Calculated properties

- aluminum (space group No. 225), cleavage along a (111) plane doped with Au at Al sites, 1 Au per 4 primitive in-plane unit cells (planar density 3.63 × 10¹⁴ cm⁻²), electrically neutral cell, fracture plane between layers initially 2.30 Å apart: DFT (r2SCAN) (remark: not checked against measurements) W_sep(with Au) − W_sep(pure) per Au atom for rigid cleavage -0.26 eV, theoretical cohesive strength for rigid-block separation 12.7 GPa, peak traction change Δσ_max/σ_max,0 relative to the pure crystal -7.0 %